First-principles data

formula & symmetry & functional & remark & highest zone-center phonon [cm-1] \\
\hline
L12 Co3Ta & Pm-3m & MACE-MPA-0 (machine-learned potential) & without LO-TO splitting & 231 \\